## WGe2 (space group No. 139)
SevenNet-0 (machine-learned potential) results
E − E(P6222): -28.97 meV atom⁻¹

## ZrGe2 (space group No. 129)
RPA@r²SCAN results
E − E(P6222): 139.2 meV atom⁻¹

## alpha-quartz SiO2 (space group No. 152)
MACE-MPA-0 (machine-learned potential) results
E − E(P6222): -3.31 meV atom⁻¹